{"compound": "dinickel silicide (Ni₂Si)", "space_group": "Pnma, No. 62", "system": "exactly stoichiometric", "method": "RPBE + transition-state theory with r2SCAN vibrations", "remark": "the same calculation in r2SCAN missed its lab check on diffusion in compounds; a lower path may exist", "activation energy for net-transport (not tracer) diffusion of Ni along the a axis at 300 °C [eV]": 1.98, "log10 D_Ni (cm²/s) at 100 °C, ∥ a, net transport, not tracer": -28.5, "log10 D_Ni (cm²/s) at 300 °C, ∥ a, net transport, not tracer": -19.2, "log10 D_Ni (cm²/s) at 400 °C, ∥ a, net transport, not tracer": -16.6}
{"compound": "clean (0001) facet of Ru", "system": "reaction [C4H9S]* + TiCl4 → Cl* + [C4H9S]TiCl3 at a full inhibitor layer of butanethiol (bound by BuSH → C4H9S* + ½ H2; 5.7 per nm²), 1.57 nm² surface unit cell, gas-phase pressure of 10 Pa", "method": "transition-state theory on rev-vdW-DF2//r2SCAN+rVV10", "remark": "not checked against measurements; from a constrained structure, not a true saddle; the separated products may be too high; the top may be a constrained point on the way into the layer; with estimated vibrations", "log10 of the net rate per site in s⁻¹ at 150 °C, ignoring competing reactions": -27.6, "log10 of the net rate per site in s⁻¹ at 250 °C, ignoring competing reactions": -22.4, "log10 of the net rate per site in s⁻¹ at 350 °C, ignoring competing reactions": -18.8}
{"compound": "F-43m InAs containing 6.6×10²⁰ cm⁻³ of Te_As defects (3.7% of As sites)", "system": "ordered neutral dopants, r2SCAN+rVV10 lattice parameters of the pristine host, spin-orbit coupling neglected", "method": "LAK on r2SCAN geometries", "remark": "not checked against measurements", "impurity scattering potential for electrons (rms matrix element times cell volume) at q = 0.60 Å⁻¹ and 1.21 eV from the conduction band edge [eV Å³]": 22}
{"compound": "adsorbate-free (111) surface of CoSi₂ whose outermost trilayer is Si-Co-Si", "system": "tetrakis(dimethylamido)hafnium adsorbed, in-plane cell area 1.10 nm²", "method": "transition-state theory on optB88-vdW//r2SCAN+rVV10", "remark": "not checked against measurements", "Arrhenius activation energy for molecular desorption (250 °C) [eV]": 2.88, "log10(k_des/s⁻¹) for molecular desorption at 150 °C": -9.4, "log10(k_des/s⁻¹) for molecular desorption at 250 °C": -2.8, "log10(k_des/s⁻¹) for molecular desorption at 350 °C": 1.6, "log10(k_des/s⁻¹) for molecular desorption at 450 °C": 4.8}
{"compound": "amorphous mixed oxide of indium, gallium and zinc in the atomic proportions 1:2:1", "system": "O atom (bonded to 2 In and 1 Ga; 2.63 Å from the defect) at interstitial H (charge -1; as H on metal; nearest metals Zn at 1.6 Å, In at 1.9 Å, Ga at 2.8 Å, In at 2.9 Å and In at 2.9 Å)", "method": "HSE06 on r2SCAN geometries", "remark": "such values missed their lab check; a learned potential made the glass; usually not the lowest form at this charge", "¹⁷O quadrupolar coupling constant C_Q [MHz]": 3.83}
{"compound": "oxygen vacancy in amorphous In–Zn–O (In:Zn = 1:1)", "system": "independent structural model 7 with 162 atoms", "method": "r2SCAN meta-GGA", "remark": "a learned potential made the glass; not checked against measurements", "average energy across every O site after local relaxation only, relative to the most stable form found, +2 charge state [eV]": 1.40, "energy standard deviation over every O site, q = +2, local relaxation only [eV]": 0.58}
{"compound": "wurtzite AlN with Sc on 16.7% of the cation sites", "system": "(0001) film at -2% biaxial strain, one quasi-random Al40Sc8N48 cell", "method": "r2SCAN+rVV10", "remark": "the same calculation in HSE06 missed its lab check", "theoretical energy gap (counting any defect levels) [eV]": 4.48}
{"compound": "clean (110) facet of W", "system": "reaction HfCp2Me2 → Hf(C5H5)2Me* + Me* (HfCp2Me2 = bis(cyclopentadienyl)dimethylhafnium) at a full inhibitor layer of trimethoxy(propyl)silane (bound by Si(nPr)(OMe)3 → SiC5H13O2* + CH2O* + ½ H2; 2.0 per nm²), in-plane cell area 1.48 nm²", "method": "r2SCAN+rVV10", "remark": "an unconfirmed saddle; the inhibitors move aside, over an unknown barrier", "net Bader charge of the reacting W atom at the TS [e]": -0.02, "net Bader charge of the reacting Hf atom at the TS [e]": 2.01, "net Bader charge of the reacting C atom at the TS [e]": -0.41}
{"compound": "low-density amorphous InGaZnO₄ (5.53 g/cm³)", "system": "O atom (bonded to 2 In and 2 Zn; 3.21 Å from the defect) at an O vacancy (charge 0; the missing O was bonded to 1 In, 1 Ga and 1 Zn; nearest metals Ga at 1.6 Å, In at 1.8 Å, Zn at 1.9 Å, Zn at 3.1 Å and Zn at 3.1 Å)", "method": "r2SCAN meta-GGA", "remark": "such values missed their lab check; a learned potential made the glass; includes a lasting rearrangement of the glass; the sign means little, as η is near 1", "¹⁷O quadrupolar coupling constant C_Q [MHz]": 1.78, "asymmetry parameter η of the electric field gradient tensor": 0.90}
{"compound": "Hf dopant on the Zr site at the 180° (110) domain wall in orthorhombic Pca2_1 Hf₀.₅Zr₀.₅O₂", "system": "with the tetragonal pattern reversed and the polar layers in register, cations ordered in planes that alternate along c, charge 0, defect at (0.5, 0, 0.5) of the non-polar parent's cell, one defect per 74 Å² of wall", "method": "LDA on r2SCAN+rVV10 geometries", "remark": "not checked against measurements", "domain-wall binding energy of the defect (positive = bound) [eV]": 0.006, "defect energy offset between the two domains, magnitude [eV]": 0.000}
{"compound": "bare Mo(110) vs. a-SiO₂ (4.1 OH/nm²)", "system": "initial uptake of HfCl4 after the inhibitor bis(dimethylamino)dimethylsilane (100 Pa; a full layer wherever it stays), precursor supplied at 10 Pa", "method": "transition-state theory on rev-vdW-DF2//r2SCAN+rVV10 (no better than guessing on published processes)", "remark": "this method missed its lab check on sticking probabilities; first steps on ideal surfaces, not a film's selectivity; one patch of a glass that a learned potential made; the slab has a lower form; this approach missed its lab check on selectivity; uptake on Mo(110) is rough; uptake on SiO2 is rough", "log10 of the ratio of the uptake rate on Mo(110) to that on SiO₂ at 150 °C": -6.6, "log10 of the ratio of the uptake rate on Mo(110) to that on SiO₂ at 250 °C": -5.1}
{"compound": "aqueous oxidation of the Si-Si bond of SiH(OH)-SiH2 in the ring SiH(OH)(SiH2)3 (a cluster model of amorphous silicon) by HO2⁻", "system": "explicit solvation by 3 extra waters, 1 molar etchant, oxidation in more than one elementary step", "method": "ωB97M-V/SMD//B3LYP-D4", "remark": "this method missed its lab check", "gas-phase electronic term ΔE‡_gas of the Gibbs energy of activation at 25 °C [kJ mol⁻¹]": 14.8, "continuum solvation term of the activation Gibbs energy ΔG‡ at 25 °C [kJ mol⁻¹]": -0.7, "ZPE contribution to ΔG‡ at 25 °C [kJ mol⁻¹]": 0.4, "thermal enthalpy component of the free energy barrier at 25 °C [kJ mol⁻¹]": -2.2, "−TΔS‡ at 25 °C [kJ mol⁻¹]": 7.9}
{"compound": "W in place of one Si atom 5.6 Å below the Si-terminated ZrSi2(021) surface", "system": "axes c < a < b, W relaxes off the site", "method": "r2SCAN+rVV10 on rescaled rev-vdW-DF2 geometries", "remark": "the same calculation in rev-vdW-DF2 missed its lab check on pure metals", "W-for-Si substitution energy vs. solid tungsten and silicon [eV]": 2.57}
{"compound": "clean silicon (001) surface with a 2×1 reconstruction", "system": "reaction H2O(g) → OH* + H* (dissociative adsorption; OH goes to the Si atom and H to the Ge atom) at neighbouring atoms of two dimers in one row (bare Si and bare Ge), in-plane supercell area 2.36 nm²", "method": "rev-vdW-DF2//r2SCAN+rVV10", "remark": "not checked against measurements; the adsorbed state is at another site", "energy of adsorption before reaction, with negative values for bound states [eV]": -0.80}
{"compound": "monoclinic hafnium oxide", "system": "Sn-Mg pair (SnHf–MgHf), charge 0, atom: Sn with 6 O at 2.02 to 2.22 Å, part of the defect", "method": "r2SCAN meta-GGA", "QTAIM atomic charge of Sn in the ground state [e]": 2.51}
{"compound": "gas-phase reaction SiH2Me2 + NH3 → SiHMe2(NH2) + H2", "method": "r2SCAN-D4//PBE0-D3(BJ)", "heat of reaction at 298 K (ΔH, negative if exothermic) [kJ mol⁻¹]": -45.2}
{"compound": "H₂ adsorption complex on clean Cu(111)", "system": "coverage 1.14 per nm², reacted: split into 2 × H (on Cu), 1 H-H bond opened", "method": "r2SCAN+rVV10", "remark": "this method missed its lab check; other products may be lower", "reactive adsorption energy from the gas (negative if exothermic) [eV]": -0.35}
{"compound": "dissociative electron attachment to gas-phase Bi(OH)₃ forming OH⁻ and Bi(OH)₂", "method": "r2SCAN-D4//ωB97X-D3(BJ)", "remark": "not checked against measurements", "0 K thermochemical threshold energy [eV]": 1.72}
{"compound": "Al(Me-amd)I2* → AlI₂* + Me-amd* on Al/Co-terminated CoAl(110)", "system": "Me-amd: N,N'-dimethylacetamidinate", "method": "harmonic transition-state theory on rev-vdW-DF2", "remark": "this method missed its lab check on barriers; an adsorbate has partly split; close to its periodic image, so may depend on the cell's size; only an estimate, as no saddle converged; further bonds break past the saddle", "log10(k_f/s⁻¹) at 200 °C": -16.7, "log10(k_f/s⁻¹) at 300 °C": -11.9, "log10(k_f/s⁻¹) at 400 °C": -8.6}
{"compound": "the sixth transition state in the aqueous cleavage of the Si-N bond of Si(NH2)(OH)2-NH2 (a cluster model of silicon nitride) by OH⁻", "system": "3 further explicit waters, etchant at 1 mol/L, associative path; at this point: Si-N breaks", "method": "ωB97M-V/SMD//B3LYP-D4", "WBI(Si–N_leaving)": 0.24, "IAO partial charge of the central Si [e]": 1.78, "partial charge on the leaving nitrogen from intrinsic atomic orbital analysis [e]": -0.79}
{"compound": "gas-phase dissociation SiH3(OtBu) → SiH2(OtBu) + H", "method": "CCSD(T)//ωB97X-D3(BJ)", "remark": "not checked against measurements", "energy required to break the bond at T = 0 K [eV]": 3.93}
{"compound": "alumina (Al₂O₃)", "system": "Al primary knock-on atom (PKA), corundum, CN = 6 (O), 190 atoms, 0 K, one run with E_PKA = 39.1 eV, directed ≈3° off a bond toward that neighbor, 3° off a PKA-to-ligand vector, 115° off [0001], impact parameter b = 0.1 Å to O 1.9 Å ahead", "method": "r2SCAN molecular dynamics", "primary knock-on atom (PKA) kinetic energy E_k at a simulation time of 3.37 fs [eV]": 32.14, "primary knock-on atom (PKA) kinetic energy E_k at a simulation time of 4.73 fs [eV]": 21.75, "primary knock-on atom (PKA) kinetic energy E_k at a simulation time of 7.75 fs [eV]": 2.92, "primary knock-on atom (PKA) kinetic energy E_k at a simulation time of 11 fs [eV]": 0.46, "primary knock-on atom (PKA) kinetic energy E_k at a simulation time of 15.86 fs [eV]": 0.00, "primary knock-on atom (PKA) kinetic energy E_k at a simulation time of 24.1 fs [eV]": 0.47}
{"compound": "clean C54-TiSi₂(001)", "system": "F atom (in C4F3; bonded to C; one of 3 alike) of reacted hexafluorobutadiene (split into C4F3 (on Si and Ti) and 3 × F (on Ti)), adsorbed at an areal density of 0.64/nm²", "method": "r2SCAN on r2SCAN+rVV10 geometries", "remark": "the thin slab distorts; the surface is metastable, as it has a lower form; other products may be lower", "atoms-in-molecules (AIM) charge on F in the ground state [e]": -0.65, "Bader charge of F with the core hole (hole charge included) [e]": 0.03, "Bader electrons gained by the adsorbate upon core-hole creation (overestimates the charge transfer)": 0.74, "full span of initial-state F 1s XPS shifts within the set of like atoms (highest − lowest) [eV]": 0.23}
{"compound": "low-density a-SiO₂", "system": "one triplet O2 molecule, energetically preferred site in one glass model, centered 3.14 Å from the nearest atom of the unperturbed network, closest approach O–O at 3.15 Å", "method": "r2SCAN+rVV10", "remark": "not checked against measurements; the glass is a bond-switching model; the search can miss sites where the gas takes an electron or reacts", "insertion energy (from the gas phase, negative when bound) [eV]": -0.25, "zero-point energy correction to the solution energy [eV]": 0.02}